DFT results

According to RPBE//rev-vdW-DF2, the loss of one H atom from adsorbed SiH₄ to the Mo(110) surface, leaving SiH₃* and H*, at a bromine precoverage of 6.2 atoms per nm² (lateral cell area: 1.12 nm²) (remark: an adsorbed state may be short-lived) has a reverse reaction barrier with respect to separately adsorbed products of 0.88 eV.